crystal; symmetry; system; functional; remark; result
CoRu2PtNi3; Imm2; -; PBEsol; -; E_f 0.1 eV/atom
hexagonal intermetallic PuCoAl; P-62m, No. 189; -; r2SCAN; doubtful; "DOS near E_F (about ±0.4 eV) 1.278 states/eV per atom; spin polarization around the Fermi energy 45.25 %; largest local spin magnetic moment μ_spin 4.671 μ_B"
trigonal BaSbAsO6; P312, No. 149; -; r2SCAN; -; "length of lattice vector a 5.119 Å; c lattice constant 5.828 Å"
monoclinic ordered Mg0.25Zn0.75S0.75Te0.25; Pm, No. 6; point defect Li(Zn) (site 3 of 3), dopant: Li, 16.7%; mBEEF; -; calculated electronic gap between occupied and empty levels 0.000 eV
monoclinic ordered Hf0.25Zr0.75O2; Pm, No. 6; -; rMS-RPBEl; doubtful: it includes the strain energy of another functional's geometry; E_f -3.2 eV/atom
orthorhombic hafnium tungsten silicide HfWSi; Pnma, No. 62; -; r2SCAN+SOC; -; DOS near E_F (about ±0.4 eV) 0.354 states/eV per atom
gold bismuth oxide AuBiO2; -; thin film exposing the (001) face, about 12 Å thick, orientation given in the ordered crystal's axes, with arsenic in place of the outermost bismuth; HISS; -; calculated direct gap E_g,dir 2.974 eV
monoclinic intermetallic Co5Ni3Cu2; Pm, No. 6; neutral point defect V(Cu) (next to 6 Co, 2 Cu and 4 Ni), supercell of 40 atoms; r2SCAN; doubtful; total spin moment per cell 45.94 μ_B
monoclinic GaY6As2Se3; C2/m, No. 12; neutral point defect Ga(i), 36-atom supercell, referenced to the pure elements; PBEsol; doubtful: it relaxed to a cell whose proportions differ from the given one's by over 8%; E_f 1.7 eV
orthorhombic ordered Zr2ZnIn0.75Ga0.25; Immm, No. 71; -; r2SCAN; doubtful: it includes the strain energy of another functional's geometry; Zr2ZnIn–Zr2ZnGa mixing energy (I4/mmm endmembers as reference) 2.455 meV/atom
Ca3LaZn8; P3; neutral Zn vacancy (site 3 of 4), 36-atom cell, from the pure elements; r2SCAN; -; E_f 1.0 eV
Bi3InS6; P21/m; (010) surface, 4.0 Å film; HSEsol; -; IP 6.1 eV
monoclinic intermetallic Au4Ag3Sn2; C2/m, No. 12; (100) facet, 17.5 Å thick film; HSE06; -; DOS near E_F (about ±0.2 eV) 0.274 states/eV per atom
cubic intermetallic InSnBi; F-43m, No. 216; (110) facet, 5.2 Å thick film; PET-OMat-S (machine-learned potential); -; surface energy σ 0.2 J/m2
trigonal Ti8C3P2N3; P-3m1, No. 164; -; r2SCAN; -; "length of lattice vector a 3.094 Å; c lattice constant 21.28 Å"
orthorhombic barium hafnium sulfide BaHfS3; Cmcm, No. 63; neutral point defect V(Ba), 30-atom supercell, referenced to the pure elements; PBEsol; -; E_f 6.2 eV